W in Im-3m, step along [1-11] on the (110) surface, unreconstructed, one layer high, from the vicinal (3 2 -1) surface with terraces 6.4 Å wide | LDA on rescaled PBEsol geometries (remark: the same calculation in r2SCAN+rVV10 missed its lab check) | ledge formation energy per edge repeat unit: 561 meV | step energy per unit length: 206.1 meV/Å
wurtzite GaN in P63mc, vacancy of Ga next to interstitial H, charge -2, Cs symmetry, local vibrational mode: the highest of 4, mainly a stretch of N-H | PBEsol at r2SCAN's lattice | harm. freq.: 3098 cm^-1
gas-phase dissociative ionization e⁻ + BMe2(SiCl3) → BMe(SiCl3) + CH3⁺ + 2 e⁻ | B2GP-PLYP-D3(BJ)//ωB97X-D3(BJ) (remark: not checked against measurements) | thermochemical threshold at 0 K: 14.05 eV
surface reaction CH<sub>3</sub>CNHCH<sub>3</sub>_ads → CH<sub>3</sub>CNHCH<sub>2</sub>_ads + H_ads on single-crystal Ir(111) | optB88-vdW//rev-vdW-DF2 (remark: not checked against measurements) | reaction energy with each species adsorbed separately: -0.13 eV
dissociative electron ionisation of an isolated GeH(SiH<sub>3</sub>) molecule giving neutral Ge(SiH<sub>3</sub>), H⁺ and 2 outgoing electrons | ωB97M-V//ωB97X-D3(BJ) (remark: not checked against measurements) | thermochemical threshold at 0 K: 16.33 eV
a Si vacancy near the interface of SiO2 on 4H-SiC(11-20), 3.8 Å into the 4H-SiC from interface 2, at a site bonded to 4 C | HSE06 (remark: one site in one model; the defect moves or rebonds away from this site; this method missed its lab check) | E<sub>vert</sub>(+1 → 0) − E<sub>V</sub> in 4H-SiC: 2.50 eV | E<sub>relax</sub> after vertical transition (+1 → 0): 0.46 eV | E<sub>vert</sub>(0 → +1) − E<sub>V</sub> in 4H-SiC: 1.51 eV | E<sub>relax</sub> after vertical transition (0 → +1): 0.53 eV | offset ΔQ of the potential energy minima in the configuration coordinate diagram, +1/0: 1.7 amu^½ Å
the gas-phase dissociative ionization e⁻ + CoOCl2 → CoOCl⁺ + Cl + 2 e⁻ | ωB97M-V//ωB97X-D3(BJ) (remark: not checked against measurements; a ground state's spin is unsure) | thermochemical threshold at 0 K: 12.74 eV
reaction MoCl<sub>4</sub>(gas) + 4/3 Si<sub>3</sub>H<sub>8</sub>(gas) ⟶ MoSi<sub>2</sub>(solid) + 2 SiCl<sub>2</sub>(gas) + 16/3 H<sub>2</sub>(gas) | ωB97M-V with measured sublimation enthalpies and rev-vdW-DF2's formation energy of the solid (remark: this method missed its lab check) | heat of reaction at 298 K (ΔH): -3.01 eV
rutile TiO2 with 1 Zr for Ti in 8 formula units, (101) film clamped to the lattice of MoO2, space group P1, the ideal rutile cell's axes, single domain at 0 K and fixed strain | PBEsol (remark: the same calculation in r2SCAN+rVV10 missed its lab check; for one orientation of the dopants; the cell is polar, so this may be a frozen ferroelectric's response; undoped rutile TiO2 comes out much too soft) | lowest principal static dielectric constant: 71.4 | intermediate principal static dielectric constant: 182 | largest principal component of the total (electronic + ionic) static dielectric tensor: 220
CH3CH2CH2C adsorbed on Si-terminated tetragonal WSi2(112) | rev-vdW-DF2 | net charge of the adsorbed species by Bader analysis: -1.61 e | ΔWF on adsorption, 1.24 nm² per adsorbate: -0.26 eV | highest-frequency harmonic mode of the adsorbate: 3002 cm^-1
monoclinic hafnium oxide, N–F defect pair (N<sub>O</sub>–F<sub>i</sub>), charge -1, spin 1/2, on the O site with 3 Hf at a mean 2.08 Å, about C1 symmetry, nucleus: O with 4 Hf at 2.12 to 2.29 Å, 2.65 Å from the atom with the most spin | HSE06 (remark: this charge is never the stable one) | ¹⁷O isotropic hyperfine coupling constant: -13.0 MHz | ¹⁷O anisotropic HFCC A<sub>aniso</sub> (A∥ = A<sub>iso</sub> + 2A_aniso): -3.73 MHz | ¹⁷O C<sub>Q</sub>: -0.86 MHz | asymmetry parameter η: 0.31 | net spin within the atom's Voronoi cell: 0.021 electrons | local s-channel spin population (PAW-sphere projection): 0.002 electrons
InGaZnO<sub>4</sub> in non-crystalline form, reaction Ga-O + H2 → Ga-H + H-O of one molecule with one Ga-O bond, at one 2.13 Å bond picked for a low transition state, with the attacked Ga bonded to 5 O, and the leaving O to 2 Zn, 1 In and 1 Ga at angles of 93°, 121° and 129° to the bond, in the product | r2SCAN+rVV10 (remark: a learned potential made the glass; reducing the cations instead may be far more favourable) | distance of the departing oxygen atom from the attacked gallium atom: 2.96 Å | separation between the Ga under attack and the incoming molecule's attacking H: 1.62 Å | attacking hydrogen–transferred hydrogen separation: 1.47 Å | interatomic distance between the departing O and the migrating H: 1.00 Å